{"compound": "Sc₂Rh₅ZnSi₂", "space_group": "P4/mbm, No. 127", "method": "r2SCAN", "reflectance (450 nm) [%]": 45, "reflectance (550 nm) [%]": 54, "reflectance (633 nm) [%]": 59, "reflectance (650 nm) [%]": 60}
{"compound": "La₂Ag₅Zn₅", "space_group": "Pmmm, No. 47", "method": "r2SCAN", "reflectance (450 nm) [%]": 57, "reflectance (550 nm) [%]": 65, "reflectance (633 nm) [%]": 68, "reflectance (650 nm) [%]": 69}
{"compound": "ScZn₂In", "space_group": "Ama2, No. 40", "method": "r2SCAN", "reflectance (450 nm) [%]": 55, "reflectance (550 nm) [%]": 56, "reflectance (633 nm) [%]": 59, "reflectance (650 nm) [%]": 60}
{"compound": "TaRhGa", "space_group": "P63/mmc", "method": "r2SCAN", "reflectance (450 nm) [%]": 58, "reflectance (550 nm) [%]": 55, "reflectance (633 nm) [%]": 57, "reflectance (650 nm) [%]": 58}
{"compound": "Ti4Ni2As3", "space_group": "Amm2", "method": "r2SCAN", "reflectance (450 nm) [%]": 48, "reflectance (550 nm) [%]": 49, "reflectance (633 nm) [%]": 50, "reflectance (650 nm) [%]": 51}
{"compound": "CaLaY2Te4", "space_group": "P2/m", "method": "r²SCAN+rVV10", "reflectance (450 nm) [%]": 16, "reflectance (550 nm) [%]": 10, "reflectance (633 nm) [%]": 21, "reflectance (650 nm) [%]": 25}
{"compound": "SrMg₁₀Pd₂", "space_group": "Fmmm, No. 69", "method": "r2SCAN", "reflectance (450 nm) [%]": 70, "reflectance (550 nm) [%]": 76, "reflectance (633 nm) [%]": 76, "reflectance (650 nm) [%]": 77}
{"compound": "Sr₂Au₈Bi", "space_group": "C2/m, No. 12", "method": "r2SCAN", "reflectance (450 nm) [%]": 55, "reflectance (550 nm) [%]": 61, "reflectance (633 nm) [%]": 64, "reflectance (650 nm) [%]": 64}
{"compound": "Mg₂Ag₇In₂", "space_group": "Imm2, No. 44", "method": "r2SCAN", "reflectance (450 nm) [%]": 73, "reflectance (550 nm) [%]": 76, "reflectance (633 nm) [%]": 76, "reflectance (650 nm) [%]": 76}
{"compound": "Ba₂PdAg₃In₄", "space_group": "P4̄m2, No. 115", "method": "r2SCAN", "reflectance (450 nm) [%]": 52, "reflectance (550 nm) [%]": 69, "reflectance (633 nm) [%]": 71, "reflectance (650 nm) [%]": 70}
{"compound": "Y₃Au₄Si₄", "space_group": "Immm, No. 71", "method": "r2SCAN", "reflectance (450 nm) [%]": 50, "reflectance (550 nm) [%]": 51, "reflectance (633 nm) [%]": 49, "reflectance (650 nm) [%]": 49}
{"compound": "BaIr₂Zn₂B", "space_group": "P4/mmm, No. 123", "method": "r2SCAN", "reflectance (450 nm) [%]": 43, "reflectance (550 nm) [%]": 41, "reflectance (633 nm) [%]": 40, "reflectance (650 nm) [%]": 39}